Computed values

PBEsol+DMFT predicts that a (0001) film of CoPd (about 8 Å thick ({111} on the underlying cubic axes)) has a largest lasting moment of a d shell in the paramagnet of 1.327 μB, a largest instantaneous moment of a d shell of 1.811 μB and a mass enhancement of the quasiparticles of 2.956.

r2SCAN+rVV10 gives a neutral Cr-on-Ti antisite in Cr2TiO4 (space group Fddd) (28-atom cell, from the pure elements) (remark: doubtful: it relaxed to a cell whose proportions differ from the given one's by over 8%) a formation energy of 3.7 eV.

HISS gives cubic Sc$_{3}$AlO (space group Pm$\bar{3}$m, no. 221) a density of states within about 0.4 eV of the Fermi level of 0.578 states/eV per atom.

SevenNet-0 (machine-learned potential) predicts that a silver substitutional on iridium in orthorhombic Ti$_{3}$Ir$_{2}$Si$_{3}$ (space group Cmcm, no. 63) (1 in every 12 substituted) has a substitution energy of 2.3 eV.